Calculated properties

Measurements on V2O3 (R-3c) find an ordered moment of 1.2 μB (for V). DFT-LDA predicts that corundum-type V2O3 (space group R-3c) has a density of states within about 0.4 eV of the Fermi level of 0.826 states/eV per atom, a spin polarisation near the Fermi level of 48.42 % and a largest spin moment on one atom of 1.285 μB.
AM05 predicts that HfTi2Ga2 (space group P4/mbm, tetragonal) has a density of states within about 0.4 eV of the Fermi level of 0.991 states/eV per atom.
HISS gives NaCd7O8 (space group Fmmm, orthorhombic) (two solute atoms near each other) a density of states within about 0.4 eV of the Fermi level of 0.469 states/eV per atom.
r2SCAN meta-GGA gives Re substituting for Au in B11 TiAu (space group P4/nmm) (1 in 16) (remark: doubtful: the average over energy may be far from the value at the Fermi level itself, and can even change the other way) a density of states within about 0.4 eV of the Fermi level of 0.614 states/eV per atom.
DFT-LDA predicts that YAgAl (space group P-62m, hexagonal) has a density of states within about 0.4 eV of the Fermi level of 0.610 states/eV per atom.
optB88-vdW gives the neutral point defect O_i in NbMoS2Se2 (space group Pmm2, orthorhombic) (24-atom supercell) a density of states within about 0.4 eV of the Fermi level of 0.462 states/eV per atom.
optPBE-vdW predicts that copper germanium sulphide (Cu2GeS3) (space group Imm2, orthorhombic) has a density of states within about 0.4 eV of the Fermi level of 0.133 states/eV per atom.
GGA-PBEsol predicts that the neutral point defect Ir_Mo in Ti4MoIr3 (space group I4/mmm, tetragonal) (32-atom supercell) has a density of states within about 0.4 eV of the Fermi level of 0.848 states/eV per atom.
HSE12 gives the point defect Co_Al (site 2 of 2) in D022 niobium trialuminide (space group I4/mmm, tetragonal) (1 out of 27) a density of states within about 0.4 eV of the Fermi level of 0.192 states/eV per atom, a spin polarisation near the Fermi level of -5.87 % and a largest spin moment on one atom of 2.046 μB.
GGA-PBEsol gives the point defect Co_Cr in Mo3Cr (space group Pm-3n, cubic) (1 out of 8) a density of states within about 0.4 eV of the Fermi level of 0.817 states/eV per atom.
r2SCAN meta-GGA predicts that MoCuRu3Ni3 (space group Pmm2, orthorhombic) has a density of states within about 0.4 eV of the Fermi level of 0.976 states/eV per atom, a shear modulus (Hill average) of 89.40 GPa, a Young's modulus (Hill average) of 239.3 GPa, an energy of mixing from MoRu4Ni3 and MoCu4Ni3 in the Pmm2 structure of -19.72 meV/atom, a Poisson's ratio (Hill average) of 0.338 and a longitudinal speed of sound in a polycrystal of 5.888 km/s.
r2SCAN meta-GGA gives the point defect Mg_Nb (5-fold site) in tetragonal Nb4N3 (5% Mg-doped) a density of states within about 0.4 eV of the Fermi level of 0.386 states/eV per atom.